compound	case	method	remark	trap energy E$_T$ − E$_V$ for the +1/0 transition, with respect to the a-Al$_2$O$_3$ valence band [eV]
V_O with added H near the a-Al$_2$O$_3$/a-SiO$_2$ interface	z = 0.5 Å into amorphous SiO$_2$, with z = 0 at interface 1	HISS	one site in one model; a metastable level in HSE06; the defect moves or rebonds away from this site; includes a wider rearrangement of the stack; an unsure charge correction; the same calculation in HSE06 missed its lab check	5.43